PET-MAD-S 1.6 (machine-learned potential) predicts that NaYF4 (sodium yttrium fluoride) in R-3m (+1% strain applied along the [0001] axis) has a lowest zone-centre optic mode frequency (negative when imaginary) of 111.6 cm-1.
PBEsol predicts that TiSn2SiO8 in P-1 has a lowest zone-centre optic mode frequency (negative when imaginary) of 66.09 cm-1.
PET-OMat-S (machine-learned potential) predicts that Mn2CuCdSb2 in R3m has a lowest zone-centre optic mode frequency (negative when imaginary) of 52.22 cm-1.
MACE-MPA-0+D3(BJ) (machine-learned potential) predicts that Bi2OSI2 in P-4m2 has a lowest zone-centre optic mode frequency (negative when imaginary) of -96.00 cm-1.
PBE+D3(BJ) predicts that ZnO (zinc oxide) in P4/nmm has a lowest zone-centre optic mode frequency (negative when imaginary) of -200.4 cm-1.
MACE-MPA-0 (machine-learned potential) gives BaSc2ZrS4 in C2/m a lowest zone-centre optic mode frequency (negative when imaginary) of 53.27 cm-1.
PBEsol gives LiBiO3 (lithium bismuthate) in R-3c a lowest zone-centre optic mode frequency (negative when imaginary) of -191.9 cm-1.
PBEsol predicts that B2AsSb in P3m1 (-0.8% equibiaxial strain in (0001)) has a lowest zone-centre optic mode frequency (negative when imaginary) of 104.8 cm-1.
GFN1-xTB (tight binding) gives 2H-silicon carbide (-0.5% strain applied along the [11-20] axis) a lowest zone-centre optic mode frequency (negative when imaginary) of 232.9 cm-1.
PBEsol gives L21 Ni2MnGa a lowest zone-centre optic mode frequency (negative when imaginary) of 169.6 cm-1.
PET-OMat-S (machine-learned potential) gives ordered Sr0.5Ca0.5MgH4 in P-3m1 a lowest zone-centre optic mode frequency (negative when imaginary) of -424.8 cm-1.
MACE-MPA-0 (machine-learned potential) predicts that pyrochlore lanthanum dititanate has a lowest zone-centre optic mode frequency (negative when imaginary) of -148.7 cm-1.
PET-OMAD-S (machine-learned potential) gives Ag2YPS4 in C2/m a lowest zone-centre optic mode frequency (negative when imaginary) of -228.7 cm-1.
MACE-MPA-0 (machine-learned potential) gives CoPt5GeSi5 in Pm a lowest zone-centre optic mode frequency (negative when imaginary) of 59.69 cm-1.
LDA gives B2NP in P-6m2 a lowest zone-centre optic mode frequency (negative when imaginary) of -230.0 cm-1.
MACE-MPA-0 (machine-learned potential) predicts that HfTa3Si4 in Pmma has a lowest zone-centre optic mode frequency (negative when imaginary) of -71.85 cm-1.